Calculated properties

With WC, we obtain for a (111)-oriented surface of face-centered cubic gold (7.1 Å slab) a density of states within about 0.2 eV of the Fermi energy of 0.318 states/eV per atom.

With PBEsol, we obtain for the (11-20) surface of InGaTe2 (R-3m) (6.4 Å film) a density of states within about 0.2 eV of the Fermi energy of 0.293 states/eV per atom.